Within r²SCAN, an ordered alloy formed by replacing 1 out of every 8 Si atoms with As in Si (silicon) [Fd-3m, #227] (Si7As (P-43m), uncharged cell, pure shear stress on (111) along [11-2], other stresses zero) is found to have a relative volume change at 42% shear strain of -6.1 %, a relative volume change at 45.5% shear strain of -7.3 %, a relative volume change at 49% shear strain of -8.6 % and a relative volume change at 52.5% shear strain of -11.1 %.

Within r²SCAN, Ti (titanium) [P63/mmc, #194] (pure shear stress on the (0001) plane in the [1-100] direction) (remark: in r2SCAN the structure is unstable, or nearly so, even before it's strained) is found to have a relative volume change at 19.2% shear strain of -0.4 %, a relative volume change at 20.1% shear strain of -0.4 % and a relative volume change at 21% shear strain of 0.5 %.

Within r²SCAN, Al (aluminum) [Fm-3m, #225] (uniaxial tension along [100] superimposed on a constant hydrostatic pressure of 8 GPa, other stress components relaxed, stress and strain relative to the hydrostatic state) is found to have a relative change in volume ΔV/V_0 under 1% tensile strain of 0.4 %, a relative change in volume ΔV/V_0 under 2.5% tensile strain of 1.0 %, a relative change in volume ΔV/V_0 under 5% tensile strain of 2.1 %, a relative change in volume ΔV/V_0 under 7.5% tensile strain of 3.4 %, a relative change in volume ΔV/V_0 under 10% tensile strain of 4.8 % and a relative change in volume ΔV/V_0 under 12.5% tensile strain of 6.2 %.

TaN (tantalum nitride) [P-6m2, #187] (WC structure, under uniaxial compressive stress along [2-1-10]) was studied in r²SCAN (remark: past the first instability in r2SCAN), where its volumetric strain (expansion positive) under 22% compressive strain equals -14.3 %, its volumetric strain (expansion positive) under 22.8% compressive strain equals -14.5 %, its volumetric strain (expansion positive) under 23.4% compressive strain equals -14.4 %, its volumetric strain (expansion positive) under 24% compressive strain equals -13.7 % and its volumetric strain (expansion positive) under 26% compressive strain equals -12.3 %.

Within r²SCAN, SiO2 (silica) [P3121, #152] (α-quartz, uniaxial compression along [0001], all other stress components relaxed) is found to have a volumetric strain (expansion positive) under 12% compressive strain of -4.7 %.

Within r²SCAN, Au (gold) [Fm-3m, #225] (pure shear stress on the (110) plane in the [1-10] direction) is found to have a relative volume change at 17.5% shear strain of 0.3 %, a relative volume change at 21% shear strain of 0.4 % and a relative volume change at 24.5% shear strain of 0.4 %.

TiN [Fm-3m] (in biaxial tension in (111), equal strains in the plane, free along its normal) was studied in r²SCAN, where its volumetric strain under a biaxial strain of 0.8% equals 1.1 %, its volumetric strain under a biaxial strain of 2% equals 2.7 %, its volumetric strain under a biaxial strain of 4% equals 5.5 %, its volumetric strain under a biaxial strain of 6% equals 8.2 % and its volumetric strain under a biaxial strain of 8% equals 11.1 %.

Within r²SCAN, GaAs [F-43m] (in hydrostatic tension) is found to have a ΔV/V_0 at an average linear strain of 0.8% of 2.4 %, a ΔV/V_0 at an average linear strain of 2% of 6.1 %, a ΔV/V_0 at an average linear strain of 4% of 12.5 %, a ΔV/V_0 at an average linear strain of 6% of 19.1 %, a ΔV/V_0 at an average linear strain of 8% of 26.0 % and a ΔV/V_0 at an average linear strain of 10% of 33.1 %.

W (tungsten) [Im-3m, #229] (uniaxial tension along [100] superimposed on a constant hydrostatic pressure of 4 GPa, other stress components relaxed, stress and strain relative to the hydrostatic state) was studied in r²SCAN, where its relative change in volume ΔV/V_0 under 1% tensile strain equals 0.5 %, its relative change in volume ΔV/V_0 under 2.5% tensile strain equals 1.1 %, its relative change in volume ΔV/V_0 under 5% tensile strain equals 2.2 %, its relative change in volume ΔV/V_0 under 7.5% tensile strain equals 3.2 %, its relative change in volume ΔV/V_0 under 10% tensile strain equals 4.0 % and its relative change in volume ΔV/V_0 under 12.5% tensile strain equals 4.6 %.

Within r²SCAN, InP (indium phosphide) [F-43m, #216] (pure shear stress on the (110) plane in the [1-10] direction) is found to have a relative volume change at 21% shear strain of -1.4 %, a relative volume change at 24.5% shear strain of -2.0 %, a relative volume change at 28% shear strain of -2.7 %, a relative volume change at 31.5% shear strain of -3.5 %, a relative volume change at 35% shear strain of -4.4 % and a relative volume change at 38.5% shear strain of -5.6 %.

RuAl (ruthenium aluminide) [Pm-3m, #221] (uniaxial tension along [100] superimposed on a constant hydrostatic pressure of 4 GPa, other stress components relaxed, stress and strain relative to the hydrostatic state) was studied in r²SCAN, where its relative change in volume ΔV/V_0 under 15% tensile strain equals 5.9 %, its relative change in volume ΔV/V_0 under 16.4% tensile strain equals 6.3 %, its relative change in volume ΔV/V_0 under 17.5% tensile strain equals 6.4 %, its relative change in volume ΔV/V_0 under 18.1% tensile strain equals 6.5 %, its relative change in volume ΔV/V_0 under 18.8% tensile strain equals 6.4 % and its relative change in volume ΔV/V_0 under 20% tensile strain equals 6.4 %.

Within r²SCAN, HfO2 (hafnia) [P21/c, #14] (baddeleyite-type, a < b < c setting, β = 100°, isotropic in-plane tensile strain in (100), stress-free along the normal) is found to have a volumetric strain under a biaxial strain of 0.8% of 1.0 %, a volumetric strain under a biaxial strain of 2% of 2.5 %, a volumetric strain under a biaxial strain of 3% of 3.7 %, a volumetric strain under a biaxial strain of 4% of 5.1 %, a volumetric strain under a biaxial strain of 4.8% of 6.3 % and a volumetric strain under a biaxial strain of 5% of 6.6 %.

Within r²SCAN, Ta (tantalum) [Im-3m, #229] (relaxed (112)[-1-11] shear, constant hydrostatic P = 8 GPa, stress and strain measured from the pressurized state) (remark: past the first instability in r2SCAN) is found to have a relative volume change at 17.5% shear strain of 0.8 %, a relative volume change at 19.5% shear strain of 0.9 %, a relative volume change at 21% shear strain of 1.0 %, a relative volume change at 22.8% shear strain of 1.2 % and a relative volume change at 24.5% shear strain of 1.3 %.

An ordered alloy formed by replacing 1 out of every 8 Al atoms with In in AlN (aluminum nitride) [P63mc, #186] (hexagonal wurtzite, P3m1-symmetric Al7InN8 cell with no net charge, stretched along [0001], free of lateral and shear stress) was studied in r²SCAN, where its relative change in volume ΔV/V_0 under 1% tensile strain equals 0.6 %, its relative change in volume ΔV/V_0 under 2.5% tensile strain equals 1.5 %, its relative change in volume ΔV/V_0 under 5% tensile strain equals 3.2 %, its relative change in volume ΔV/V_0 under 7.5% tensile strain equals 5.0 %, its relative change in volume ΔV/V_0 under 10% tensile strain equals 7.1 % and its relative change in volume ΔV/V_0 under 12.5% tensile strain equals 9.2 %.

La2O3 [P-3m1] (A-type structure, in tension along [0001], other stresses relaxed) was studied in r²SCAN, where its relative change in volume ΔV/V_0 under 1% tensile strain equals 0.5 %, its relative change in volume ΔV/V_0 under 2.5% tensile strain equals 1.3 %, its relative change in volume ΔV/V_0 under 5% tensile strain equals 2.6 %, its relative change in volume ΔV/V_0 under 7.5% tensile strain equals 3.9 %, its relative change in volume ΔV/V_0 under 10% tensile strain equals 5.3 % and its relative change in volume ΔV/V_0 under 12.5% tensile strain equals 6.7 %.

Al2O3 [R-3c] (corundum-type structure, in tension along [10-10], other stresses relaxed) was studied in r²SCAN, where its relative change in volume ΔV/V_0 under 10.8% tensile strain equals 6.0 % and its relative change in volume ΔV/V_0 under 12.5% tensile strain equals 7.0 %.

MoSi2 (molybdenum disilicide) [I4/mmm, #139] (C11b phase, tensile loading in the [001] direction with the other stresses relaxed, hydrostatic pressure fixed at 4 GPa, stress and strain measured from the hydrostatically loaded state) was studied in r²SCAN, where its relative change in volume ΔV/V_0 under 1% tensile strain equals 0.6 %, its relative change in volume ΔV/V_0 under 2.5% tensile strain equals 1.6 %, its relative change in volume ΔV/V_0 under 5% tensile strain equals 3.2 %, its relative change in volume ΔV/V_0 under 7.5% tensile strain equals 4.8 % and its relative change in volume ΔV/V_0 under 10% tensile strain equals 6.3 %.

C (carbon) [Fd-3m, #227] (uniaxial tension along [100] superimposed on a constant hydrostatic pressure of 4 GPa, other stress components relaxed, stress and strain relative to the hydrostatic state) was studied in r²SCAN, where its relative change in volume ΔV/V_0 under 15% tensile strain equals 14.0 %, its relative change in volume ΔV/V_0 under 17.5% tensile strain equals 16.8 %, its relative change in volume ΔV/V_0 under 20% tensile strain equals 19.9 %, its relative change in volume ΔV/V_0 under 22.5% tensile strain equals 23.0 %, its relative change in volume ΔV/V_0 under 25% tensile strain equals 26.2 % and its relative change in volume ΔV/V_0 under 27.5% tensile strain equals 29.6 %.

PtAl2 [Fm-3m] (fluorite-type structure, in tension along [110], other stresses relaxed) was studied in r²SCAN, where its relative change in volume ΔV/V_0 under 15% tensile strain equals 7.7 % and its relative change in volume ΔV/V_0 under 17.5% tensile strain equals 9.5 %.

Mo [Im-3m] (under a constant hydrostatic pressure of 8 GPa, in shear on (112) along [-1-11], other stresses relaxed, stress and strain counted from the hydrostatic state) was studied in r²SCAN, where its relative volume change at 19.2% shear strain equals 1.2 % and its relative volume change at 21% shear strain equals 1.3 %.

Within r²SCAN, Cu (copper) [Fm-3m, #225] (tensile loading in the [100] direction, uniaxial stress state) (remark: past the first instability in r2SCAN) is found to have a relative change in volume ΔV/V_0 under 35% tensile strain of 18.7 %, a relative change in volume ΔV/V_0 under 37.5% tensile strain of 20.5 %, a relative change in volume ΔV/V_0 under 40% tensile strain of 22.5 %, a relative change in volume ΔV/V_0 under 42.5% tensile strain of 24.2 % and a relative change in volume ΔV/V_0 under 45% tensile strain of 26.3 %.

CaF2 (calcium fluoride) [Fm-3m, #225] (C1 (fluorite) structure, fully relaxed tensile deformation in the [100] direction) was studied in r²SCAN (remark: past the first instability in r2SCAN), where its relative change in volume ΔV/V_0 under 57.5% tensile strain equals 64.5 % and its relative change in volume ΔV/V_0 under 60% tensile strain equals 69.4 %.

GaN (gallium nitride) [P63mc, #186] (WZ, (0001)[1-100] shear loading, other σ_ij = 0) was studied in r²SCAN, where its relative volume change at 1.4% shear strain equals 0.0 %, its relative volume change at 3.5% shear strain equals 0.0 %, its relative volume change at 7% shear strain equals -0.1 %, its relative volume change at 10.5% shear strain equals -0.3 %, its relative volume change at 14% shear strain equals -0.4 % and its relative volume change at 17.5% shear strain equals -0.7 %.

ZrB2 [P6/mmm] (AlB2-type structure, in shear on (0001) along [1-100], other stresses relaxed) was studied in r²SCAN (remark: past the first instability in r2SCAN), where its relative volume change at 24.5% shear strain equals 6.0 %, its relative volume change at 28% shear strain equals 7.4 % and its relative volume change at 31.5% shear strain equals 9.0 %.